DFT results

[r²SCAN+rVV10//rev-vdW-DF2] Ni(CH₂CHCH₂)₂(ads) → Ni(CH₂CHCH₂)(ads) + CH₂CHCH₂(ads) on NiAl(110) (Al/Ni termination, Al precoverage 12.8 nm⁻²), in-plane cell area 0.94 nm² (remark: the same calculation in rev-vdW-DF2 missed its lab check on clean surfaces' barriers; the surface itself rearranges; it binds differently on the clean surface): ΔE_TS relative to the clean surface (gas-phase reference for both) = -1.09 eV